compound & symmetry & case & functional & remark & result \\
\hline
amorphous indium gallium oxide (1:2 In:Ga) with one O replaced by N & - & - & HSE06 & a learned potential made the glass; not checked against measurements, and a related check on crystals missed; a single hole may be bound too weakly & standard deviation of the (+1/0) charge transition level over sites 0.47 eV; standard deviation of the (0/-1) charge transition level over sites 0.59 eV; standard deviation across defect sites of the +1/0 thermodynamic transition level measured from the valence band edge 0.50 eV; standard deviation across defect sites of the 0/-1 thermodynamic transition level measured from the valence band edge 0.57 eV \\
InGaZnO$_4$ in the amorphous state & - & O atom (bonded to 1 In and 3 Zn; 3.07 Å from the defect) at an O vacancy holding one H (charge +1; as H on metal; the missing O was bonded to 1 In, 1 Ga and 2 Zn; nearest metals Zn at 2.1 Å, Ga at 2.1 Å, In at 2.1 Å, Zn at 2.3 Å and Zn at 3.3 Å) & r2SCAN & such values missed their lab check; a learned potential made the glass & ¹⁷O NMR quadrupolar coupling parameter C_Q 3.03 MHz; electric field gradient asymmetry parameter 0.17 \\
bare Rh(111) surface & - & C atom (bonded to H, 2 C and Ru; C-C 1.45 to 1.46 Å, C-Ru 2.09 Å) of intact adsorbed Ru(EtCp)2, coverage 1.01 per nm² & r²SCAN ΔSCF on r²SCAN+rVV10 geometries & not checked against measurements; partly dissociated, with a bond stretched by over 18% & carbon 1s core-electron binding energy plus the adsorbate-free surface's work function, relative to C bonded to H, 2 C and Ru in gas-phase bis(ethylcyclopentadienyl)ruthenium(II) (1.43, 1.43 and 2.18 Å from its heavy neighbours) -0.56 eV; initial-state part of the C 1s shift (relative to C bonded to H, 2 C and Ru in gaseous Ru(EtCp)2, 1.43, 1.43 and 2.18 Å from its heavy neighbours, after adding the adsorbate-free surface's work function) 1.58 eV; final-state (screening) part of the C 1s shift (relative to C bonded to H, 2 C and Ru in gaseous Ru(EtCp)2, 1.43, 1.43 and 2.18 Å from its heavy neighbours, after adding the adsorbate-free surface's work function) -2.14 eV \\
wurtzite AlN & P63mc & H on N's site, charge -2, H relaxed off the site, like an interstitial beside a vacancy & r2SCAN & its structure depends on the supercell's size & interatomic distance from H to its 3rd nearest N among the neighbours of H and of its original site 2.43 angstrom; stretching constant k(H–N) for the 3rd nearest N among atoms neighboring H or its starting site 2.5 eV/Å²; 5th shortest H···Al contact distance among Al atoms adjacent to H or to its initial position 2.49 angstrom; H–Al bond-stretching force constant (5th closest Al atom among the neighbours of H and of its original site) -1.0 eV/Å²; 6th shortest H···Al contact distance among Al atoms adjacent to H or to its initial position 3.05 angstrom; H–Al bond-stretching force constant (6th closest Al atom among the neighbours of H and of its original site) 0.3 eV/Å² \\
aqueous [MnO2(OH)2] & - & tetrahedral, doublet & ωB97M-V/SMD//B3LYP-D4 with no outer waters & - & partial charge on Mn from IAO population analysis 1.60 e; IAO charge per coordinated OH group (avg.) -0.33 e; average IAO charge per oxo ligand -0.47 e; IAO partial charge of the most positively charged hydrogen atom 0.430 e; N$_α$ − N$_β$ on Mn 1.16 \\
H$_2$O(ads) on freestanding ML-MoS$_2$ & - & coverage 0.72 per nm², intact & r²SCAN+rVV10 & - & nearest nonbonded approach of adsorbate H to surface S 2.79 angstrom; largest-magnitude change in O-H bond length on adsorption (signed) 0.002 angstrom \\
Ir(111)-(2×2)-O (θ = 1/4, fcc sites) & - & surface Ir atom (bonded to H and 9 Ir, and to B of the adsorbate; 1.1 Å below the adsorbate-free surface's top heavy atom) beside reacted B2H6 (split into B2H4 (on Ir and O) and 2 × H (on Ir)), coverage 0.98 per nm² & r²SCAN+rVV10 & other products may be lower & internuclear distance of the iridium-hydrogen bond 1.74 angstrom; smallest bond length d(Ir–Ir) 2.69 angstrom; max. Ir-Ir bond distance 2.83 angstrom; Ir–B bond length to the adsorbate 2.17 angstrom \\
gaseous triphenylbismuth (BiPh3) & - & C atom (bonded to H and 2 C; the 3rd highest in binding energy of 3 such; one of 6 alike), isolated molecule & r²SCAN ΔSCF on r²SCAN+rVV10 geometries & its lab check passed, but lacked some of these elements & vacuum-referenced C 1s core-level binding energy calibrated against one experimental peak 289.70 eV; C 1s chemical shift referenced to the carbon atom bonded to 4 H in the free CH$_4$ molecule -1.14 eV; initial-state component of the C 1s binding energy shift with respect to C coordinated by 4 H atoms in gaseous CH$_4$ 0.69 eV; C 1s final-state shift (screening part only) vs. C bonded to 4 H in CH$_4$(g) -1.83 eV \\
hafnium zirconate & Pc, no. 7 & Pt-on-Hf substitution (PtHf), net spin 0 μB at charge -2 and 1 μB at charge -3, in a metastable form at charge -3 & HSE06 + one-dimensional multiphonon theory & one charge is never the lowest (negative U); such values missed their lab check badly, and real capture can be far faster & electron capture cross section by direct multiphonon emission at 300 K for the defect in charge state -2 3.3e-19 cm²; electron capture cross section by direct multiphonon emission at 150 K for the defect in charge state -2 2.2e-20 cm²; electron capture cross section by direct multiphonon emission at 450 K for the defect in charge state -2 1.3e-18 cm²; C$_n$ (300 K, direct multiphonon capture, defect charge q = -2 before capture) 2.9e-12 cm³/s; activation energy of the electron capture cross-section near 300 K, charge state -2 0.09 eV \\
TiN(001)/m-HfO$_2$(010)/TiN(001) stack with 7.5 extra O atoms per nm² & - & Ti atom (bonded to 5 N at 1.91 to 2.09 Å; 2.1 Å from the defect's centre; 0.4 Å into the electrode from the electrode's outer plane) at an O vacancy (1.6 Å into the monoclinic HfO2(010) from the electrode's outer plane) in a stack & r²SCAN ΔSCF & atoms' shifts narrowly missed their lab check; one small model of the interface; a lower structure may be missing & XPS binding energy of Ti 2p3/2 with respect to the Fermi level, calibrated to a single experimental line 455.36 eV; ΔE$_B$(Ti 2p) relative to the electrode-interior average without the defect 0.21 eV \\
α-PbO$_2$-type TiO$_2$ supercell (8 formula units) containing 2 Al on the Ti sublattice and 1 oxygen vacancy & - & lowest arrangement found, stress-free & LDA & the same calculation in r2SCAN+rVV10 missed its lab check; a lower form of the rutile cell exists; a lower form of the α-PbO2-type cell exists; these methods wrongly put other TiO2 phases below rutile; the α-PbO2-type cell's phonons weren't tested & total energy with respect to the rutile phase 9.3 meV per formula unit \\
(110) CuCl & - & reaction Cu* + Cl* → Cu vacancy + CuCl(g) at a top Cu atom (originally bonded to 3 Cl), 1.60 nm² cell & r²SCAN+rVV10 & not checked against measurements; the whole slab distorted, so it may not be the real surface & etch product desorption energy 3.25 eV \\
Sn(NMe2)4 adsorbed on bare Ge(100), with buckled dimers (p(2×2)) & - & coverage 0.78 per nm², reacted: split into SnC6H18N3 (on Ge) and C2H6N (on Ge), 1 Sn-N bond opened & rev-vdW-DF2//r²SCAN+rVV10 & the same calculation in r2SCAN+rVV10 missed its lab check; other products may be lower & reactive chemisorption energy, gas-phase reference (negative = exothermic) -3.87 eV \\
reaction EtCpH* → (EtCp)* + H* on Ru/Si-terminated CsCl-type RuSi(110) & - & EtCpH: 1-ethylcyclopentadiene & harmonic transition-state theory on RPBE//rev-vdW-DF2 & the reactant is unbound in this method, so this means little & lg(k$_{fwd}$/s⁻¹) at 200 °C 6.2; lg(k$_{fwd}$/s⁻¹) at 300 °C 7.5; lg(k$_{fwd}$/s⁻¹) at 400 °C 8.5 \\
β-Si3N4 & P63/m & Sb on N's site, charge -2, on the N site with 3 Si at 1.73 to 1.74 Å & r2SCAN & such values missed their lab check & N 1s BE shift vs. defect-free bulk in the initial-state approximation (single atom 3.4 Å from the defect centre, 2nd highest in value of 3 environments at this distance) -0.71 eV; N 1s binding energy shift from the defect-free crystal in the initial-state approximation, for one atom 3.4 Å from the defect centre (highest value of 3 site types at this distance) -0.44 eV; N 1s binding energy shift from the defect-free crystal in the initial-state approximation, for one atom 3.5 Å from the defect centre (lower value of 2 site types at this distance) -0.83 eV; N 1s BE shift vs. defect-free bulk in the initial-state approximation (single atom 3.5 Å from the defect centre, higher-valued of 2 environments at this distance) -0.60 eV \\
the gas-phase dissociative ionization e⁻ + AlH2(OSiMe3) → AlH(OSiMe3)⁺ (rearranged) + H + 2 e⁻ & - & - & B2GP-PLYP-D3(BJ)//ωB97X-D3(BJ) & not checked against measurements & thermodynamic energy threshold E$_{thr}$ at 0 K 9.99 eV \\
Ca$_3$Ni$_7$B$_2$ (calcium nickel boride) & R$\bar{3}$m, no. 166 & r2SCAN structure & PBEsol + Boltzmann transport with a constant mean free path & not checked against measurements & transverse ordinary magnetoresistance Δρ/ρ$_0$ (three-axis mean, B × mean free path = 100 T·nm) 3.9 %; transverse ordinary magnetoresistance Δρ/ρ$_0$ (three-axis mean, B × mean free path = 1000 T·nm) 110 %; orbital Δρ/ρ (B ∥ I, three-axis average, Bℓ = 100 T nm) 2.1 %; orbital Δρ/ρ (B ∥ I, three-axis average, Bℓ = 1000 T nm) 36 % \\
near-interfacial V_O defect with one Cl atom added, a-SiO$_2$ on a-InGaZnO$_4$ & - & 2.2 Å into the amorphous InGaZnO4 from interface 1 & HISS & one site in one model; not checked against measurements & Cl binding energy at fixed charge state q = +1 (free-atom reference, positive = bound) 4.63 eV; energy released on binding a free Cl atom, with the Fermi level at the conduction-band minimum of amorphous InGaZnO$_4$ 3.42 eV \\
the reaction CH3CH2CH2* → CH3CHCH2* + H* on Co/Si-terminated CoSi(100) & - & - & RPBE//rev-vdW-DF2 & not checked against measurements & Δ$_r$E for separately adsorbed species 0.13 eV \\
fourth transition state in the aqueous oxidation of the Si-Si bond of SiHF2-SiH3 (a cluster model of silicon) by HO2⁻ & - & 3 further explicit waters, etchant at 1 mol/L, multistep oxidation; at this point: Si-O forms, Si-Si breaks and O-O breaks & ωB97M-V/SMD//B3LYP-D4 & - & Wiberg bond index (WBI) for the Si-Si bond to the departing group 0.68; partial charge on the central Si from IAO population analysis 1.44 e; leaving-silicon IAO charge 0.26 e \\
gaseous TeCl(OEt) & - & - & PBE0-D3(BJ) & - & μ 2.00 D; energy of the highest occupied molecular orbital -6.31 eV; calculated E$_{gap}$ (HOMO-LUMO) 4.10 eV; zero-point vibrational correction 186.9 kJ mol⁻¹; standard molar entropy at 298 K 370 J/(mol K); harmonic frequency of the strongest IR band 1076 cm^-1 \\
gaseous InFI⁻ & - & singlet, anion of: fluoroiodoindium & ωB97X-D3(BJ) & - & energy of zero-point vibrations 0.042 eV \\
gaseous GaF3(OMe2) & - & - & PBE0-D3(BJ) & - & μ 5.91 D; energy of the highest occupied molecular orbital -9.82 eV; calculated E$_{gap}$ (HOMO-LUMO) 9.02 eV; zero-point vibrational correction 233.2 kJ mol⁻¹; standard molar entropy at 298 K 413 J/(mol K); harmonic frequency of the strongest IR band 698 cm^-1 \\
loss of NH$_2$ from WO$_2$(NH$_2$) to give WO$_2$ in the gas phase & - & - & ωB97M-V//ωB97X-D3(BJ) & not checked against measurements; spin-contaminated & dissociation energy at 0 K 4.67 eV \\
aqueous acidic Si–N hydrolysis in a silicon nitride cluster model (ring SiF$_2$NH(SiH$_2$NH)$_2$, site SiF$_2$-NH, acid H$_3$O⁺) & - & 3 further explicit waters, etchant at 1 mol/L, associative path & ωB97M-V/SMD//B3LYP-D4 & this method missed its lab check; in ωB97M-V/SMD it lies below a neighboring minimum, so is no barrier from that side & relative free energy of the second transition structure (H transfer) at 25 °C, with the sum of the isolated reactants set to zero 46.2 kJ mol⁻¹; G(TS4) − G(separated reactants) for H transfer at 25 °C 25.1 kJ mol⁻¹; Gibbs energy of the sixth transition state relative to the separated reactants (2 H transfers, 25 °C) -0.8 kJ/mol \\
gaseous Zr(MeCp)2Me(OMe) & - & name: methoxo(methyl)bis(methylcyclopentadienyl)zirconium & PBE0-D3(BJ)//ωB97X-D3(BJ) & not checked against measurements; the ion is at best metastable & AEA -0.03 eV; VDE of the anion 0.36 eV \\
splitting of surface-bound MoO(NH)(OH) into surface-bound MoO(OH)N and one hydrogen adatom on the (001) face of beta-Mo$_2$N terminated by molybdenum and nitrogen & - & - & harmonic transition-state theory on rev-vdW-DF2 & this method missed its lab check on barriers & lg(k$_{fwd}$/s⁻¹) at 200 °C 4.7; lg(k$_{fwd}$/s⁻¹) at 300 °C 6.2; lg(k$_{fwd}$/s⁻¹) at 400 °C 7.2; log10 of the site-normalized backward rate constant in s⁻¹ at unit coverages, 300 °C 2.7 \\
hydrogenated amorphous Si network (H$_{12}$Si$_{108}$) in which 10% of the atoms are H & - & one triplet O2 molecule & r²SCAN+rVV10 & not checked against measurements; a learned potential made the glass; the search can miss sites where the gas takes an electron or reacts; for the intact gas, which may also react with the glass; may be too low, as a cell with no path isn't counted; in some cells the gas reacts beyond the saddle, or another electronic state may be lower & barrier to permeation (highest point of the easiest path through the glass, relative to the free gas, median from one cell) 1.21 eV; barrier to permeation with zero-point energy (highest point of the easiest path through the glass, relative to the free gas, median from one cell) 1.23 eV; barrier to diffusion (highest point of the easiest path through the glass, relative to the lowest site, median from one cell) 1.25 eV; barrier to diffusion with zero-point energy (highest point of the easiest path through the glass, relative to the lowest site, median from one cell) 1.26 eV \\
an isolated pair of neutral La and Hf atoms & - & lowest electronic state found, spin-unrestricted & scalar-relativistic r²SCAN & - & net number of unpaired electrons at 1.8 Å 1; net number of unpaired electrons at 2 Å 1; net number of unpaired electrons at 2.2 Å 1; net number of unpaired electrons at 2.4 Å 1 \\
monoclinic hafnium dioxide & P2$_1$/c, no. 14 & Sn-F pair (SnHf–FO), charge -1, on the O site with 3 Hf at 2.04 to 2.14 Å, atom: F with 2 Hf at 2.05 to 2.19 Å, 1 Sn at 2.38 Å and 2 O at 2.41 to 2.64 Å, part of the defect & r2SCAN & - & ground-state q$_{Bader}$(F) -0.79 e \\
gaseous Nb(SiH3)(CH3)2Cl2 & - & - & ωB97X-D3(BJ) & - & μ 0.69 D \\
amorphous In-Ga oxide (In:Ga = 2:1) & - & O atom (bonded to 2 In and 1 Ga; 3.61 Å from the defect) at an O vacancy holding one H (charge +1; as H on metal; the missing O was bonded to 1 In and 2 Ga; nearest metals Ga at 2.1 Å, Ga at 2.5 Å, In at 3.1 Å, Ga at 3.2 Å and Ga at 3.6 Å) & HSE06 on r²SCAN geometries & such values missed their lab check; a learned potential made the glass & ¹⁷O NMR quadrupolar coupling parameter C_Q 6.17 MHz \\